Formula & Space group & System & Theory & Remark & Result & measured \\
\hline
PtRh₂ & P3̄m1 & - & HSE06 & doubtful: it includes the strain energy of another functional's geometry & ΔEf 0.0 eV per atom & - \\
Ni₂FeAlC & P4/mmm & - & r2SCAN & doubtful & B0 198 GPa & - \\
chalcopyrite magnesium germanium diphosphide & - & Sn substitutional on P, 1 in 16 & TASK & - & net spin magnetization integrated over the cell 0.997 Bohr magnetons; largest on-site spin moment 0.378 Bohr magnetons & - \\
Bi₃Mg₄Cs & P4/mmm & Zn substitutional on Mg, 1 in 16 & HISS & - & theoretical widest band gap in the vicinity of the Fermi level 1.303 eV; theoretical energy gap between occupied and unoccupied states 1.303 eV & - \\
GaIn₃TeSe₃ & R3m & Sn substitutional on Ga, 1 in 4 & LDA & doubtful: the moment doesn't fit the electron count, so bands are partly filled on this k-mesh & theoretical energy gap between occupied and unoccupied states 0.000 eV & - \\
IrPbKH₆ & P3m1 & neutral K vacancy, 72-atom cell, from the pure elements & MACE-MPA-0+D3(BJ) (machine-learned potential) & - & E_f 2.1 eV & - \\
lithium titanium pyrophosphate & P2₁ & - & PBEsol & - & largest on-site spin moment 0.735 Bohr magnetons & - \\
IrSc₆Se₂ & P6̄2m & - & PBEsol & - & cell volume per atom 19 Å³ per atom & - \\
SnW₃V₅ & Imm2 & - & r2SCAN & - & density ρ 11.33 g/cm^3; average nearest-neighbour interatomic distance 2.583 Å; cell parameter a 3.133 Å; lattice parameter b 9.324 Å; unit cell dimension c 9.285 Å; average distance from V to its 2 nearest neighbors 2.575 Å & - \\
W₄Ta₃N₇ & P6̄m2 & C substitutional on N (site 4 of 4), 14.3% C & r2SCAN & - & average DOS within approximately ±0.4 eV of the Fermi level 0.321 states/eV per atom & - \\
Sc₃Te₂S₂ & P1̄ & P substitutional on S, 1 in 10 & r2SCAN & - & average DOS within approximately ±0.4 eV of the Fermi level 0.284 states/eV per atom & - \\
ZnHg₂S₃ & Cmc2₁ & (010) surface plane, 7.0 Å film & HSE06 & - & electron affinity (EA) 4.2 eV & - \\
CaScTiPt2 & I-4m2 & - & SevenNet-0 (machine-learned potential) & without LO-TO splitting & ω_max(Γ) 225 cm⁻¹ & - \\
PbMnTeO₆ & P312 & neutral O vacancy, 27-atom cell & r2SCAN & not the ground state & average displacement of first-nearest-neighbor atoms away from the defect site -0.023 Å; max. displacement of host atoms 0.255 Å & - \\
eta2-CuAl & C2/m & - & LDA & doubtful & average DOS within approximately ±0.4 eV of the Fermi level 0.196 states/eV per atom & - \\
Sb & Imma & - & rev-vdW-DF2 & - & theoretical energy gap 0.0 eV & Sb (amorphous): band gap = 0.1 eV \\
Al₂Pt₂Ba & P4/nmm & neutral Pt interstitial, 30-atom cell, from the pure elements & r2SCAN & - & E_f 0.3 eV & - \\
BaSiTe₃ & P1̄ & - & SCAN+rVV10 & - & average electron effective mass 0.81 m0 & - \\
ilmenite-type zinc metagermanate & - & Te substitutional on Ge, 1 in 8 & r2SCAN+rVV10 & - & substitution energy E_sub 4.4 eV & - \\
Cu₄As & I4/m & (110) surface plane, 12.3 Å film & LDA & doubtful: it includes the strain energy of another functional's geometry & surface energy 1.6 J m⁻² & - \\
Cu₂V₃ & I4/mmm & Ni substitutional on Cu, 1 in 10 & PBEsol & - & substitution energy E_sub -0.5 eV & - \\
Pd6BiO8 & Fm-3m & neutral Bi-on-Pd antisite, 30-atom cell, from the pure elements & MS1 & doubtful: it includes the strain energy of another functional's geometry & E_f -0.4 eV & - \\
Fe2Pd6Ag & C2/m & - & r2SCAN & - & ΔEf -0.1 eV per atom & - \\
Hf2MoZn2 & Cmmm & (100) surface, 7.3 Å film & r2SCAN & - & electron work function 3.7 eV & - \\